Calculated properties

ordered W0.5Mo0.5S2 (Pc, #7), two-dimensional structure, 1 layer | rev-vdW-DF2 | electron effective mass: 0.43 m_e
Pd5Au2Te(100) slab (I4/mmm, #139), 4.1 Å film | DFT-r2SCAN | surface energy: 1.20 J/m2
ordered Zr0.4Ti0.6C (R-3m, #166), O_i (q = 0) defect, 40-atom cell | SOGGA | density of states within about 0.4 eV of the Fermi level: 0.182 states/eV per atom
double perovskite LiLa2ReO6(010) slab, 11.3 Å film | DFT-HSE06 | ionization potential: 4.60 eV